First-principles data

[r²SCAN] La2GaAl2Ge [P-6m2], -0.5% biaxial strain in the (0001) plane: volume = 24.0 Å³ per atom
[PBEsol+U] As2Co2HfZr [P-4m2]: volume = 15.6 Å³ per atom
[HSE] LaAg3Si [I4mm]: volume = 21.5 Å³ per atom
[LDA] Cs2TeN2 [R-3m]: volume = 31.5 Å³ per atom